Calculated properties

## hexagonal GaN(10-10) grown on tetragonal AgTaF<sub>6</sub>(001)
r²SCAN+rVV10 with HSE06 band edges results
valence band offset of GaN with respect to AgTaF<sub>6</sub>: 2.38 eV
conduction band offset of GaN with respect to AgTaF<sub>6</sub>: 0.379 eV

## cubic CdS(110) grown on rhombohedral KLaTe<sub>2</sub>(10-14)
r²SCAN+rVV10 with HSE06 band edges results
valence band offset of CdS with respect to KLaTe<sub>2</sub>: -0.699 eV
conduction band offset of CdS with respect to KLaTe<sub>2</sub>: -0.548 eV

## orthorhombic KO(010) grown on cubic KBr(100)
r²SCAN+rVV10 with HSE06 band edges results
valence band offset of KO with respect to KBr: 2.10 eV
conduction band offset of KO with respect to KBr: 0.821 eV

## I4mm Pb2ZrTiO6(100) [perovskite (110)] on F-43m GaP(100)
r²SCAN+rVV10 with HSE06 band edges results
valence band offset of Pb<sub>2</sub>ZrTiO<sub>6</sub> with respect to GaP: -1.42 eV

## columbite MgNb<sub>2</sub>O<sub>6</sub>(100) grown on orthorhombic CaNb<sub>2</sub>O<sub>4</sub>(010)
r²SCAN+rVV10 with HSE06 band edges results
valence band offset of MgNb<sub>2</sub>O<sub>6</sub> with respect to CaNb<sub>2</sub>O<sub>4</sub>: -4.66 eV
conduction band offset of MgNb<sub>2</sub>O<sub>6</sub> with respect to CaNb<sub>2</sub>O<sub>4</sub>: -1.57 eV

## cubic CaSe(100) grown on antifluorite Na<sub>2</sub>O(110)
r²SCAN+rVV10 with HSE06 band edges results
valence band offset of CaSe with respect to Na<sub>2</sub>O: 1.16 eV
conduction band offset of CaSe with respect to Na<sub>2</sub>O: 0.419 eV

## P-3m1 CaMg2As2(0001) on R-3m Sb2Te3(0001)
r²SCAN+rVV10 with HSE06 band edges results
valence band offset of CaMg<sub>2</sub>As<sub>2</sub> with respect to Sb<sub>2</sub>Te<sub>3</sub>: 0.560 eV
conduction band offset of CaMg<sub>2</sub>As<sub>2</sub> with respect to Sb<sub>2</sub>Te<sub>3</sub>: 2.19 eV

## P21/c XeF4(10-2) on Fd-3m MgAl2O4(110)
r²SCAN+rVV10 with HSE06 band edges results
valence band offset of XeF<sub>4</sub> with respect to MgAl<sub>2</sub>O<sub>4</sub>: -0.374 eV
conduction band offset of XeF<sub>4</sub> with respect to MgAl<sub>2</sub>O<sub>4</sub>: -3.00 eV

## Pnma CaH2(001) on Pm-3m CsBr(110), fit 2
r²SCAN+rVV10 with HSE06 band edges results
valence band offset of CaH<sub>2</sub> with respect to CsBr: 1.43 eV
conduction band offset of CaH<sub>2</sub> with respect to CsBr: -0.00861 eV

## α-CdP<sub>2</sub>(010) grown on monoclinic TaON(100), coincidence cell 2
r²SCAN+rVV10 with HSE06 band edges results
valence band offset of CdP<sub>2</sub> with respect to TaON: 2.51 eV
conduction band offset of CdP<sub>2</sub> with respect to TaON: 1.55 eV

## L-Mg<sub>2</sub>NF(101) grown on rhombohedral TlBiS<sub>2</sub>(0001)
r²SCAN+rVV10 with HSE06 band edges results
valence band offset of Mg<sub>2</sub>NF with respect to TlBiS<sub>2</sub>: -0.551 eV
conduction band offset of Mg<sub>2</sub>NF with respect to TlBiS<sub>2</sub>: 2.72 eV

## Fd-3m Si(110) on Pnnm RuSb2(110)
r²SCAN+rVV10 with HSE06 band edges results
valence band offset of Si with respect to RuSb<sub>2</sub>: 0.0246 eV
conduction band offset of Si with respect to RuSb<sub>2</sub>: 0.619 eV

## I-42m Cu2ZnGeS4(110) on Fm-3m Xe(110)
r²SCAN+rVV10 with HSE06 band edges results
valence band offset of Cu<sub>2</sub>ZnGeS<sub>4</sub> with respect to Xe: 2.40 eV
conduction band offset of Cu<sub>2</sub>ZnGeS<sub>4</sub> with respect to Xe: -2.91 eV

## orthorhombic NaAlF<sub>4</sub>(010) grown on cubic C(100), coincidence cell 2
r²SCAN+rVV10 with HSE06 band edges results
valence band offset of NaAlF<sub>4</sub> with respect to C: -3.70 eV
conduction band offset of NaAlF<sub>4</sub> with respect to C: 0.284 eV

## C2/m Al2O3(100) on F-43m ZnTe(110)
r²SCAN+rVV10 with HSE06 band edges results
valence band offset of Al<sub>2</sub>O<sub>3</sub> with respect to ZnTe: -2.52 eV
conduction band offset of Al<sub>2</sub>O<sub>3</sub> with respect to ZnTe: 2.08 eV

## Pa-3 SrN2O6(110) on F-43m YPtSb(110)
r²SCAN+rVV10 with HSE06 band edges results
valence band offset of SrN<sub>2</sub>O<sub>6</sub> with respect to YPtSb: -5.34 eV
conduction band offset of SrN<sub>2</sub>O<sub>6</sub> with respect to YPtSb: -0.200 eV

## cubic BaO(100) grown on zinc-blende ZnTe(110), coincidence cell 2
r²SCAN+rVV10 with HSE06 band edges results
valence band offset of BaO with respect to ZnTe: -0.0507 eV
conduction band offset of BaO with respect to ZnTe: 1.14 eV

## tetragonal ZrO<sub>2</sub>(101) grown on scheelite-type CaZnF<sub>4</sub>(112), coincidence cell 2
r²SCAN+rVV10 with HSE06 band edges results
valence band offset of ZrO<sub>2</sub> with respect to CaZnF<sub>4</sub>: 1.92 eV
conduction band offset of ZrO<sub>2</sub> with respect to CaZnF<sub>4</sub>: -0.215 eV

## α-ThSiO<sub>4</sub>(100) grown on wurtz-stannite Cu<sub>2</sub>ZnSiS<sub>4</sub>(010)
r²SCAN+rVV10 with HSE06 band edges results
valence band offset of ThSiO<sub>4</sub> with respect to Cu<sub>2</sub>ZnSiS<sub>4</sub>: -2.89 eV
conduction band offset of ThSiO<sub>4</sub> with respect to Cu<sub>2</sub>ZnSiS<sub>4</sub>: 1.21 eV

## cubic Cu<sub>3</sub>TaS<sub>4</sub>(110) grown on orthorhombic CsPbBr<sub>3</sub>(010)
r²SCAN+rVV10 with HSE06 band edges results
valence band offset of Cu<sub>3</sub>TaS<sub>4</sub> with respect to CsPbBr<sub>3</sub>: 0.399 eV
conduction band offset of Cu<sub>3</sub>TaS<sub>4</sub> with respect to CsPbBr<sub>3</sub>: 1.58 eV

## monoclinic HfZrO<sub>4</sub>(001) [ferroelectric hafnia (100)] grown on scheelite-type HfGeO<sub>4</sub>(001)
r²SCAN+rVV10 with HSE06 band edges results
valence band offset of HfZrO<sub>4</sub> with respect to HfGeO<sub>4</sub>: 0.360 eV
conduction band offset of HfZrO<sub>4</sub> with respect to HfGeO<sub>4</sub>: -0.163 eV

## ε-ZnO<sub>2</sub>H<sub>2</sub>(010) grown on trigonal HfS<sub>2</sub>(0001)
r²SCAN+rVV10 with HSE06 band edges results
valence band offset of ZnO<sub>2</sub>H<sub>2</sub> with respect to HfS<sub>2</sub>: -0.592 eV
conduction band offset of ZnO<sub>2</sub>H<sub>2</sub> with respect to HfS<sub>2</sub>: 2.48 eV

## cubic PbS(100) grown on lorándite TlAsS<sub>2</sub>(001)
r²SCAN+rVV10 with HSE06 band edges results
valence band offset of PbS with respect to TlAsS<sub>2</sub>: 1.08 eV
conduction band offset of PbS with respect to TlAsS<sub>2</sub>: -0.636 eV

## tetragonal ZnF<sub>2</sub>(110) grown on monoclinic TaON(11-1)
r²SCAN+rVV10 with HSE06 band edges results
valence band offset of ZnF<sub>2</sub> with respect to TaON: -2.48 eV
conduction band offset of ZnF<sub>2</sub> with respect to TaON: 0.597 eV